DFT results

Within HISS, one absorbed water molecule (undissociated or split into a hydroxyl pair) in amorphous InGaZnO4 at a reduced mass density of 5.24 g/cm³ (sites beside voids, averaged) (remark: a learned potential made the glass; not checked against measurements, and a related check on crystals missed) is found to have an energy change on splitting the molecule into two hydroxyl groups of -0.37 eV.

Within HSE06, N occupying the oxygen site in amorphous 10:1:1 In-Ga-Zn oxide (at an O site with original In–O bond lengths of 2.07, 2.10 and 2.16 Å) (remark: a learned potential made the glass; not checked against measurements, and a related check on crystals missed; one site in one model) is found to have a reaction energy for filling the oxygen vacancy with ½N2 (charge state 0 → -1, Fermi level at the CBM, negative if favorable) of 1.60 eV and a reaction energy for filling the oxygen vacancy with ½N2 (charge state +2 → -1, Fermi level at the CBM, negative if favorable) of 2.27 eV.